Calculations on Ge4SeS3 [P-1, triclinic] with r²SCAN+rVV10 yield a K_0 of 30 GPa. With DFT-r2SCAN, we obtain for YZr4N5 [I4/m, tetragonal] a K_0 of 243 GPa. With DFT-r2SCAN, we obtain for Sc7In3N2 [I4/mmm, tetragonal] a K_0 of 92 GPa. With r²SCAN+rVV10, we obtain for Ba3Sn2 [P4/mbm, tetragonal] a K_0 of 25 GPa. Calculations on Ba3Ga3As [Imm2] with DFT-r2SCAN yield a K_0 of 34 GPa. With DFT-PBEsol, we obtain for Pd5Pt2 [C2/m, monoclinic] a K_0 of 229 GPa. With DFT-r2SCAN, we obtain for Rh3CuZn4 [I4/mmm, tetragonal] a K_0 of 179 GPa. Calculations on LiAuS [Fddd, orthorhombic] with r²SCAN+rVV10 yield a K_0 of 46 GPa. With r²SCAN+rVV10, we obtain for Pr3SbO3 [C2/m, monoclinic] a K_0 of 94 GPa. Calculations on Cu2HgSiTeS3 [Cm, monoclinic] with r²SCAN+rVV10 yield a K_0 of 73 GPa. With r²SCAN+rVV10, we obtain for YCo2Si2 [I4/mmm, tetragonal] a K_0 of 161 GPa. Calculations on MgNbFe4 [F-43m, cubic] with DFT-r2SCAN yield a K_0 of 144 GPa. Calculations on Tl3TaSe4 [I-43m, cubic] with r²SCAN+rVV10 yield a K_0 of 26 GPa. With r²SCAN+U, we obtain for GdTiTaO6 [P312, trigonal] a K_0 of 164 GPa. Calculations on Tl2P2S6 [Immm] with r²SCAN+rVV10 yield a K_0 of 21 GPa. With DFT-r2SCAN, we obtain for Ni4Ir [I4/m, tetragonal] a K_0 of 239 GPa.